DFT results

According to PBE0-D3(BJ)//ωB97X-D3(BJ), the gas-phase MoO₂Br₂ + SiCl₃ abstraction product complex before separation into MoO₂Br and SiBrCl₃ (2S+1 = 2) (remark: not checked against measurements) has a relative enthalpy at 298 K (vs. separated reactants) of -65.4 kJ/mol.